Calculated properties

With transition-state theory on HSE06-D3(BJ)//r2SCAN+rVV10, we obtain for MoCl5 adsorbed on a full inhibitor layer of acetic acid (bound by AcOH + OH* → C2H3O2* + H2O; 4.1 per nm²), less one molecule per cell, on amorphous TiO₂ with 4.1 OH/nm² (1.46 nm² supercell, gas pressure 10 Pa) (remark: not checked against measurements; one patch of a glass that a learned potential made; with estimated vibrations) a log10 of the equilibrium fractional coverage by the intact molecule, ignoring reactions (400 °C) of -4.8.

With transition-state theory on rev-vdW-DF2//r2SCAN+rVV10, we obtain for HfCl4 adsorbed on a full inhibitor layer of iodoethane (bound by EtI → C2H5* + I*; 1.7 per nm²), less one molecule per cell, on amorphous HfO2 with 6.7 OH per nm² (1.19 nm² cell, gas at 10 Pa) (remark: not checked against measurements; one patch of a glass that a learned potential made; with estimated vibrations) a log10 of the equilibrium fractional coverage by the intact molecule, ignoring reactions (250 °C) of 0.0.

With transition-state theory on rev-vdW-DF2//r2SCAN+rVV10, we obtain for H2 adsorbed on amorphous SiO2 with 4.1 OH per nm², carrying the product of O-H* + Mo(C6H6)2 → O-Mo(C6H6)(C6H6·H)* (1.45 nm² cell, gas at 10 Pa) (remark: not checked against measurements; one patch of a glass that a learned potential made; the precursor's own reaction is doubtful; the slab has a lower form) a log10 of the equilibrium fractional coverage by the intact molecule, ignoring reactions (250 °C) of -8.1.

With transition-state theory on rev-vdW-DF2//r2SCAN+rVV10, we obtain for trichloro(cyclopentadienyl)hafnium adsorbed on a full inhibitor layer of acetylacetone (enol) (bound by Hacac → C5H7O2* + ½ H2; 2.5 per nm²), less one molecule per cell, on bare Ru(0001) (1.57 nm² cell, gas at 10 Pa) (remark: not checked against measurements; with estimated vibrations) a log10 of the equilibrium fractional coverage by the intact molecule, ignoring reactions (250 °C) of -5.1.

With transition-state theory on optB88-vdW//r2SCAN+rVV10, we obtain for CF3COOH adsorbed on NH₂/NH-terminated amorphous Si₃N₄ (4.3 NH₂/nm², 4.3 NH/nm²) (1.16 nm² supercell, gas pressure 10 Pa) (remark: not checked against measurements; one patch of a glass that a learned potential made; the slab has a lower form) a log10 of the equilibrium fractional coverage by the intact molecule, ignoring reactions (250 °C) of -4.2.

Calculations on N,N-dimethylaniline adsorbed on bare TiN(100) slab (1.16 nm² supercell, gas pressure 10 Pa) with transition-state theory on r2SCAN+rVV10 (remark: not checked against measurements) yield a log10 of the equilibrium fractional coverage by the intact molecule, ignoring reactions (250 °C) of -1.3.

Calculations on WCl5 adsorbed on a full inhibitor layer of butanethiol (bound by BuSH → C4H9* + S* + ½ H2; 2.7 per nm²) on bare W(110) (1.48 nm² cell, gas at 10 Pa) with transition-state theory on r2SCAN+rVV10 (remark: not checked against measurements; it binds more strongly between the inhibitors; the adsorbed precursor is ionized, so this holds only at about one per cell; with estimated vibrations) yield a log10 of the equilibrium fractional coverage by the intact molecule, ignoring reactions (400 °C) of -2.5.

With transition-state theory on r2SCAN+rVV10, we obtain for tetrakis(dimethylamido)hafnium adsorbed on a full inhibitor layer of acetic acid (bound by AcOH + OH* → C2H3O2* + H2O; 5.4 per nm²), less one molecule per cell, on amorphous Al₂O₃ with 7.2 OH/nm² (1.11 nm² supercell, gas pressure 10 Pa) (remark: not checked against measurements; one patch of a glass that a learned potential made; the reference layer relaxed to a lower form; the slab has a lower form; with estimated vibrations) a log10 of the equilibrium fractional coverage by the intact molecule, ignoring reactions (250 °C) of -9.4.

With transition-state theory on r2SCAN+rVV10, we obtain for trichloro(propyl)silane adsorbed on clean Cu(111) (0.88 nm² supercell, gas pressure 10 Pa) a log10 of the equilibrium fractional coverage by the intact molecule, ignoring reactions (250 °C) of -6.4.

Calculations on H2 adsorbed on amorphous RuO₂ film on Ru(0001) bearing 3.8 OH/nm² (model of the native oxide on Ru) (1.57 nm² supercell, gas pressure 10 Pa) with transition-state theory on rev-vdW-DF2//r2SCAN+rVV10 (remark: not checked against measurements; its electronic state is in doubt; one patch of a glass that a learned potential made) yield a log10 of the equilibrium fractional coverage by the intact molecule, ignoring reactions (250 °C) of -9.3.

Calculations on trimethylindium adsorbed on bare Mo(110) (1.12 nm² cell, gas at 10 Pa) with transition-state theory on rev-vdW-DF2//r2SCAN+rVV10 (remark: this method missed its lab check on desorption) yield a log10 of the equilibrium fractional coverage by the intact molecule, ignoring reactions (250 °C) of -8.3.